{"compound": "short-circuited TiN(111)/Hf₀.₅Zr₀.₅O₂(001)/TiN(111) capacitor with a polar Pca2_1 film and Ti-terminated electrodes", "system": "8 cation planes thick, ordered alloy, rock-salt TiN strained to fit the film, abrupt single-domain model, polarization counted from cubic fluorite, polarized from bottom to top, with one added O atom between cation planes 4 and 5 from the bottom, one per 79 Å², neutral cell", "method": "r2SCAN+rVV10", "remark": "not checked against measurements; the added atom left the layer that it was put in; the film became distorted at an interface", "ΔEf(added O), O₂ reference at 0 K, uncorrected [eV]": -4.93, "number of electrons donated by the defect to the bottom electrode's own atoms (Bader analysis)": -0.03, "Bader electron transfer from the defect to the top electrode atoms": 0.03, "Bader charge of the added O [e]": -1.29}